Calculated properties

- ZrSiO$_{4}$ (space group I4$_{1}$/amd, #141), complex formed by O-site N and Zr-site La, q = +1, S = 1/2, approximately C1 symmetry: r²SCAN on HSE06 geometries (remark: a lower, rearranged state exists) net spin on all the La atoms 0.02 electrons, net spin on all the N atoms 0.65 electrons, net spin on all the O atoms 0.32 electrons, net spin on all the Si atoms 0.01 electrons, net spin on all the Zr atoms 0.01 electrons